Simulation summary

DFT-HSE06 gives a nearest-neighbor F_{O}–H_{i} pair in monoclinic ZrO2 (ground-state configuration in each charge state) (remark: the pair may not be bound; not checked against measurements) a hydrostatic strain-induced shift in formation energy for charge state q = +2 at ΔV/V = -1.5%, with EF at the valence band maximum of 9 meV, a hydrostatic strain-induced shift in formation energy for charge state q = +2 at ΔV/V = +1.5%, with EF at the valence band maximum of -54 meV, a strain-induced shift in formation energy under -2% in-plane biaxial strain on (001), q = +2, EF = E_VBM of -34 meV, a strain-induced shift in formation energy under +2% in-plane biaxial strain on (001), q = +2, EF = E_VBM of -74 meV, a change in defect formation energy at -1% strain under uniaxial stress along [100], charge state +2, Fermi level at the VBM of -48 meV and a change in defect formation energy at +1% strain under uniaxial stress along [100], charge state +2, Fermi level at the VBM of 36 meV.
DFT-HSE06 predicts that Ag_{C} in diamond (C) (ground-state configuration in each charge state) (remark: the spin is unsure) has a hydrostatic strain-induced shift in formation energy for charge state q = -1 at ΔV/V = -1.5%, with EF at the valence band maximum of 631 meV, a hydrostatic strain-induced shift in formation energy for charge state q = -1 at ΔV/V = +1.5%, with EF at the valence band maximum of -617 meV, a strain-induced change in formation energy of the defect in charge state -1 with the Fermi level at the valence band maximum, most favourable orientation, (001) biaxial strain of -2% of 1140 meV, a strain-induced change in formation energy of the defect in charge state -1 with the Fermi level at the valence band maximum, most favourable orientation, (001) biaxial strain of +2% of -1822 meV and a change in defect formation energy at -1% strain under uniaxial stress along [110] for charge state -1, most favorable orientation, Fermi level at the VBM of 261 meV.
DFT-HSE06 gives a nearest-neighbor V_{Hf}–Li_{i} pair in m-HfO2 (ground-state configuration in each charge state) (remark: not checked against measurements) a hydrostatic strain-induced shift in formation energy for charge state q = -1 at ΔV/V = -1.5%, with EF at the valence band maximum of 43 meV, a hydrostatic strain-induced shift in formation energy for charge state q = -1 at ΔV/V = +1.5%, with EF at the valence band maximum of -10 meV, a strain-induced shift in formation energy under -2% in-plane biaxial strain on (001), q = -1, EF = E_VBM of 12 meV, a strain-induced shift in formation energy under +2% in-plane biaxial strain on (001), q = -1, EF = E_VBM of -121 meV, a change in defect formation energy at -1% strain under uniaxial stress along [100], charge state -1, Fermi level at the VBM of 83 meV and a change in defect formation energy at +1% strain under uniaxial stress along [100], charge state -1, Fermi level at the VBM of -83 meV.
DFT-PBEsol gives W_{Ta} in Ta [Im-3m, #229] (remark: this method missed its lab check) a hydrostatic strain-induced shift in formation energy at ΔV/V = -1.5% of -45 meV, a hydrostatic strain-induced shift in formation energy at ΔV/V = +1.5% of 45 meV, a ΔEf at -2% biaxial strain in the (110) plane of -58 meV, a ΔEf at +2% biaxial strain in the (110) plane of 57 meV, a formation energy relative to the unstrained crystal at -1% strain under [100] uniaxial stress of -7 meV and a formation energy relative to the unstrained crystal at +1% strain under [100] uniaxial stress of 9 meV.
DFT-HSE06 predicts that Fe_{Hf} in ordered Hf0.5Zr0.5O2 [Pc, #7] (atomically ordered alloy, global-minimum geometry for each charge state q) (remark: the supercell may bias an open shell's anisotropy; not checked against measurements) has a hydrostatic strain-induced shift in formation energy for charge state q = -1 at ΔV/V = -1.5%, with EF at the valence band maximum of -18 meV, a hydrostatic strain-induced shift in formation energy for charge state q = -1 at ΔV/V = +1.5%, with EF at the valence band maximum of 9 meV, a strain-induced shift in formation energy under -2% in-plane biaxial strain on (001), q = -1, EF = E_VBM of -97 meV, a strain-induced shift in formation energy under +2% in-plane biaxial strain on (001), q = -1, EF = E_VBM of 0 meV, a change in defect formation energy at -1% strain under uniaxial stress along [100], charge state -1, Fermi level at the VBM of -19 meV and a change in defect formation energy at +1% strain under uniaxial stress along [100], charge state -1, Fermi level at the VBM of 7 meV.
DFT-HSE06 predicts that Cr_{Si} in zincblende SiC (ground-state configuration in each charge state) (remark: not checked against measurements) has a hydrostatic strain-induced shift in formation energy for charge state q = 0 at ΔV/V = -1.5% of 62 meV, a hydrostatic strain-induced shift in formation energy for charge state q = 0 at ΔV/V = +1.5% of -61 meV, a formation energy shift for q = 0 under -2% in-plane biaxial strain on (001), energetically preferred orientation of 94 meV, a formation energy shift for q = 0 under +2% in-plane biaxial strain on (001), energetically preferred orientation of -121 meV, a change in defect formation energy at -1% strain under uniaxial stress along [110] for charge state 0, most favorable orientation of 26 meV and a change in defect formation energy at +1% strain under uniaxial stress along [110] for charge state 0, most favorable orientation of -31 meV.
DFT-HSE06 predicts that a nearest-neighbor V_{Ge}–H_{i} pair in alpha-quartz GeO2 [P3121, #152] (ground-state configuration in each charge state) (remark: the supercell may bias an open shell's anisotropy; not checked against measurements) has a hydrostatic strain-induced shift in formation energy for charge state q = 0 at ΔV/V = -1.5% of -40 meV, a hydrostatic strain-induced shift in formation energy for charge state q = 0 at ΔV/V = +1.5% of 37 meV, a ΔE_form (-2% biaxial strain, (001) plane, q = 0) of -181 meV, a ΔE_form (+2% biaxial strain, (001) plane, q = 0) of 159 meV, a change in defect formation energy at -1% strain under uniaxial stress along [100] for charge state 0, most favorable orientation of -118 meV and a change in defect formation energy at +1% strain under uniaxial stress along [100] for charge state 0, most favorable orientation of -17 meV.
DFT-HSE06 gives N on O's site next to interstitial H in α-Al2O3 [R-3c] (in its lowest form at each charge) (remark: the pair may not be bound; not checked against measurements) a hydrostatic strain-induced shift in formation energy for charge state q = -2 at ΔV/V = -1.5%, with EF at the valence band maximum of 224 meV, a hydrostatic strain-induced shift in formation energy for charge state q = -2 at ΔV/V = +1.5%, with EF at the valence band maximum of -224 meV, a strain-induced shift in formation energy under -2% in-plane biaxial strain on (001), q = -2, EF = E_VBM of 682 meV, a strain-induced shift in formation energy under +2% in-plane biaxial strain on (001), q = -2, EF = E_VBM of -1092 meV, a change in defect formation energy at -1% strain under uniaxial stress along [100] for charge state -2, most favorable orientation, Fermi level at the VBM of 90 meV and a change in defect formation energy at +1% strain under uniaxial stress along [100] for charge state -2, most favorable orientation, Fermi level at the VBM of -218 meV.
DFT-HSE06 gives Ag on Si's site in diamond cubic Si [Fd-3m] (in its lowest form at each charge) (remark: the spin is unsure) a hydrostatic strain-induced shift in formation energy for charge state q = -1 at ΔV/V = -1.5%, with EF at the valence band maximum of 30 meV, a hydrostatic strain-induced shift in formation energy for charge state q = -1 at ΔV/V = +1.5%, with EF at the valence band maximum of -33 meV, a strain-induced change in formation energy of the defect in charge state -1 with the Fermi level at the valence band maximum, most favourable orientation, (001) biaxial strain of -2% of -230 meV, a strain-induced change in formation energy of the defect in charge state -1 with the Fermi level at the valence band maximum, most favourable orientation, (001) biaxial strain of +2% of -527 meV, a change in defect formation energy at -1% strain under uniaxial stress along [110] for charge state -1, most favorable orientation, Fermi level at the VBM of -119 meV and a change in defect formation energy at +1% strain under uniaxial stress along [110] for charge state -1, most favorable orientation, Fermi level at the VBM of -124 meV.
DFT-PBEsol predicts that Fe_{Au} in Au (remark: this method missed its lab check) has a hydrostatic strain-induced shift in formation energy at ΔV/V = -1.5% of -66 meV, a hydrostatic strain-induced shift in formation energy at ΔV/V = +1.5% of 60 meV, a ΔEf at -2% biaxial strain in the (111) plane of -92 meV, a ΔEf at +2% biaxial strain in the (111) plane of 20 meV, a formation energy relative to the unstrained crystal at -1% strain under [100] uniaxial stress of -5 meV and a formation energy relative to the unstrained crystal at +1% strain under [100] uniaxial stress of 1 meV.
DFT-HSE06 gives a nearest-neighbor Hf_{In}–Zn_{Ga} pair in InGaZnO4 [P2/m, #10] (cations ordered, energetically most favourable configuration at each charge) (remark: not checked against measurements) a hydrostatic strain-induced shift in formation energy for charge state q = 0 at ΔV/V = -1.5% of 27 meV, a hydrostatic strain-induced shift in formation energy for charge state q = 0 at ΔV/V = +1.5% of -31 meV, a ΔE_form (-2% biaxial strain, (001) plane, q = 0) of 52 meV, a ΔE_form (+2% biaxial strain, (001) plane, q = 0) of -51 meV, a strain-induced shift in formation energy for charge state q = 0, uniaxial stress along [100], ε = -1% of 9 meV and a strain-induced shift in formation energy for charge state q = 0, uniaxial stress along [100], ε = +1% of -10 meV.
DFT-HSE06 predicts that Ti on Mg's site in MgO [Fm-3m] (in its lowest form at each charge) (remark: not checked against measurements) has a hydrostatic strain-induced shift in formation energy for charge state q = +2 at ΔV/V = -1.5%, with EF at the valence band maximum of 47 meV, a hydrostatic strain-induced shift in formation energy for charge state q = +2 at ΔV/V = +1.5%, with EF at the valence band maximum of -45 meV, a strain-induced change in formation energy of the defect in charge state +2 with the Fermi level at the valence band maximum, most favourable orientation, (001) biaxial strain of -2% of 178 meV, a strain-induced change in formation energy of the defect in charge state +2 with the Fermi level at the valence band maximum, most favourable orientation, (001) biaxial strain of +2% of -36 meV, a change in defect formation energy at -1% strain under uniaxial stress along [110] for charge state +2, most favorable orientation, Fermi level at the VBM of 84 meV and a change in defect formation energy at +1% strain under uniaxial stress along [110] for charge state +2, most favorable orientation, Fermi level at the VBM of 70 meV.
DFT-PBEsol predicts that Zn_{Ni} in B31 NiSi (remark: not checked against measurements) has a hydrostatic strain-induced shift in formation energy at ΔV/V = -1.5% of 90 meV, a hydrostatic strain-induced shift in formation energy at ΔV/V = +1.5% of -89 meV, a ΔEf at -2% biaxial strain in the (001) plane of 194 meV, a ΔEf at +2% biaxial strain in the (001) plane of -187 meV, a formation energy relative to the unstrained crystal at -1% strain under [100] uniaxial stress of 6 meV and a formation energy relative to the unstrained crystal at +1% strain under [100] uniaxial stress of -11 meV.
DFT-HSE06 gives As on Si's site in β-Si3N4 [P63/m] (in its lowest form at each charge) (remark: not checked against measurements) a hydrostatic strain-induced shift in formation energy for charge state q = +1 at ΔV/V = -1.5%, with EF at the valence band maximum of 59 meV, a hydrostatic strain-induced shift in formation energy for charge state q = +1 at ΔV/V = +1.5%, with EF at the valence band maximum of -58 meV, a strain-induced shift in formation energy under -2% in-plane biaxial strain on (001), q = +1, EF = E_VBM of 152 meV, a strain-induced shift in formation energy under +2% in-plane biaxial strain on (001), q = +1, EF = E_VBM of -142 meV, a change in defect formation energy at -1% strain under uniaxial stress along [100] for charge state +1, most favorable orientation, Fermi level at the VBM of 17 meV and a change in defect formation energy at +1% strain under uniaxial stress along [100] for charge state +1, most favorable orientation, Fermi level at the VBM of -23 meV.
DFT-HSE06 predicts that In_{Sn} in rutile SnO2 [P42/mnm, #136] (ground-state configuration in each charge state) (remark: the supercell may bias an open shell's anisotropy; not checked against measurements) has a hydrostatic strain-induced shift in formation energy for charge state q = +1 at ΔV/V = -1.5%, with EF at the valence band maximum of 130 meV, a hydrostatic strain-induced shift in formation energy for charge state q = +1 at ΔV/V = +1.5%, with EF at the valence band maximum of -131 meV, a strain-induced shift in formation energy under -2% in-plane biaxial strain on (001), q = +1, EF = E_VBM of 189 meV, a strain-induced shift in formation energy under +2% in-plane biaxial strain on (001), q = +1, EF = E_VBM of -198 meV, a change in defect formation energy at -1% strain under uniaxial stress along [100], charge state +1, Fermi level at the VBM of 14 meV and a change in defect formation energy at +1% strain under uniaxial stress along [100], charge state +1, Fermi level at the VBM of -24 meV.
DFT-HSE06 gives a nearest-neighbor F_{N}–F_{i} pair in GaN (ground-state configuration in each charge state) (remark: not checked against measurements) a hydrostatic strain-induced shift in formation energy for charge state q = +1 at ΔV/V = -1.5%, with EF at the valence band maximum of 247 meV, a hydrostatic strain-induced shift in formation energy for charge state q = +1 at ΔV/V = +1.5%, with EF at the valence band maximum of -242 meV, a strain-induced shift in formation energy under +2% in-plane biaxial strain on (001), q = +1, EF = E_VBM of -483 meV, a change in defect formation energy at -1% strain under uniaxial stress along [100] for charge state +1, most favorable orientation, Fermi level at the VBM of 115 meV and a change in defect formation energy at +1% strain under uniaxial stress along [100] for charge state +1, most favorable orientation, Fermi level at the VBM of -105 meV.
DFT-HSE06 gives Ti_{Hf} in hafnon (HfSiO4) (ground-state configuration in each charge state) (remark: not checked against measurements) a hydrostatic strain-induced shift in formation energy for charge state q = 0 at ΔV/V = -1.5% of -155 meV, a hydrostatic strain-induced shift in formation energy for charge state q = 0 at ΔV/V = +1.5% of 145 meV, a ΔE_form (-2% biaxial strain, (001) plane, q = 0) of -355 meV, a ΔE_form (+2% biaxial strain, (001) plane, q = 0) of 247 meV, a change in defect formation energy at -1% strain under uniaxial stress along [100] for charge state 0, most favorable orientation of -78 meV and a change in defect formation energy at +1% strain under uniaxial stress along [100] for charge state 0, most favorable orientation of 66 meV.
DFT-HSE06 gives V_{Sc} in C-type Sc2O3 (ground-state configuration in each charge state) (remark: the supercell may bias an open shell's anisotropy; not checked against measurements) a hydrostatic strain-induced shift in formation energy for charge state q = 0 at ΔV/V = -1.5% of 62 meV, a hydrostatic strain-induced shift in formation energy for charge state q = 0 at ΔV/V = +1.5% of -78 meV, a formation energy shift for q = 0 under -2% in-plane biaxial strain on (001), energetically preferred orientation of -55 meV, a formation energy shift for q = 0 under +2% in-plane biaxial strain on (001), energetically preferred orientation of -270 meV, a change in defect formation energy at -1% strain under uniaxial stress along [110] for charge state 0, most favorable orientation of -84 meV and a change in defect formation energy at +1% strain under uniaxial stress along [110] for charge state 0, most favorable orientation of -82 meV.
DFT-HSE06 gives interstitial Cu in diamond-cubic Ge [Fd-3m] (in its lowest form at each charge) a hydrostatic strain-induced shift in formation energy for charge state q = +1 at ΔV/V = -1.5%, with EF at the valence band maximum of 65 meV, a hydrostatic strain-induced shift in formation energy for charge state q = +1 at ΔV/V = +1.5%, with EF at the valence band maximum of -61 meV, a strain-induced shift in formation energy under -2% in-plane biaxial strain on (001), q = +1, EF = E_VBM of 210 meV, a strain-induced shift in formation energy under +2% in-plane biaxial strain on (001), q = +1, EF = E_VBM of 66 meV, a change in defect formation energy at -1% strain under uniaxial stress along [110], charge state +1, Fermi level at the VBM of 94 meV and a change in defect formation energy at +1% strain under uniaxial stress along [110], charge state +1, Fermi level at the VBM of 16 meV.
DFT-HSE06 predicts that a nearest-neighbor Li_{Al}–H_{i} pair in AlN (ground-state configuration in each charge state) (remark: the spin is unsure; not checked against measurements) has a hydrostatic strain-induced shift in formation energy for charge state q = +1 at ΔV/V = -1.5%, with EF at the valence band maximum of 130 meV, a hydrostatic strain-induced shift in formation energy for charge state q = +1 at ΔV/V = +1.5%, with EF at the valence band maximum of -136 meV, a strain-induced shift in formation energy under -2% in-plane biaxial strain on (001), q = +1, EF = E_VBM of 16 meV, a strain-induced shift in formation energy under +2% in-plane biaxial strain on (001), q = +1, EF = E_VBM of -85 meV, a change in defect formation energy at -1% strain under uniaxial stress along [100] for charge state +1, most favorable orientation, Fermi level at the VBM of -3 meV and a change in defect formation energy at +1% strain under uniaxial stress along [100] for charge state +1, most favorable orientation, Fermi level at the VBM of -15 meV.
DFT-PBEsol gives Ir_{Ti} in TiN (remark: not checked against measurements) a hydrostatic strain-induced shift in formation energy at ΔV/V = -1.5% of 59 meV, a hydrostatic strain-induced shift in formation energy at ΔV/V = +1.5% of -56 meV, a ΔEf at -2% biaxial strain in the (001) plane of 126 meV, a ΔEf at +2% biaxial strain in the (001) plane of -119 meV, a formation energy relative to the unstrained crystal at -1% strain under [100] uniaxial stress of 26 meV and a formation energy relative to the unstrained crystal at +1% strain under [100] uniaxial stress of -26 meV.
DFT-HSE06 gives a nearest-neighbor V_{As}–V_{Ga} pair in GaAs (ground-state configuration in each charge state) a hydrostatic strain-induced shift in formation energy for charge state q = -2 at ΔV/V = -1.5%, with EF at the valence band maximum of -184 meV, a hydrostatic strain-induced shift in formation energy for charge state q = -2 at ΔV/V = +1.5%, with EF at the valence band maximum of 151 meV, a strain-induced change in formation energy of the defect in charge state -2 with the Fermi level at the valence band maximum, most favourable orientation, (001) biaxial strain of -2% of -646 meV, a strain-induced change in formation energy of the defect in charge state -2 with the Fermi level at the valence band maximum, most favourable orientation, (001) biaxial strain of +2% of -163 meV, a change in defect formation energy at -1% strain under uniaxial stress along [110] for charge state -2, most favorable orientation, Fermi level at the VBM of -279 meV and a change in defect formation energy at +1% strain under uniaxial stress along [110] for charge state -2, most favorable orientation, Fermi level at the VBM of -39 meV.
RPBE predicts that Ir_{Co} in Co [Fm-3m, #225] (remark: this method missed its lab check) has a hydrostatic strain-induced shift in formation energy at ΔV/V = -1.5% of 82 meV, a hydrostatic strain-induced shift in formation energy at ΔV/V = +1.5% of -76 meV, a ΔEf at -2% biaxial strain in the (111) plane of 180 meV, a ΔEf at +2% biaxial strain in the (111) plane of -137 meV, a formation energy relative to the unstrained crystal at -1% strain under [100] uniaxial stress of 15 meV and a formation energy relative to the unstrained crystal at +1% strain under [100] uniaxial stress of -13 meV.
DFT-HSE06 gives N on O's site next to interstitial H in β-Ga2O3 [C2/m] (in its lowest form at each charge) (remark: not checked against measurements) a hydrostatic strain-induced shift in formation energy for charge state q = 0 at ΔV/V = -1.5% of 53 meV, a hydrostatic strain-induced shift in formation energy for charge state q = 0 at ΔV/V = +1.5% of -52 meV, a ΔE_form (-2% biaxial strain, (001) plane, q = 0) of 65 meV, a ΔE_form (+2% biaxial strain, (001) plane, q = 0) of -66 meV, a strain-induced shift in formation energy for charge state q = 0, uniaxial stress along [100], ε = -1% of -5 meV and a strain-induced shift in formation energy for charge state q = 0, uniaxial stress along [100], ε = +1% of 6 meV.